HSE06 on r²SCAN geometries predicts that an In atom (bonded to 6 O; to 5 O without the defect; 3.71 Å from the defect) at an O vacancy (charge +2; the missing O was bonded to 2 Ga and 1 Zn; nearest metals Ga at 2.1 Å, Zn at 2.2 Å, Ga at 2.6 Å, Zn at 3.0 Å and In at 3.2 Å) in amorphous-phase InGaZnO₄ (remark: such values missed their lab check, which had only other elements; a learned potential made the glass) has a quadrupole coupling C_Q of ¹¹⁵In of 281 MHz.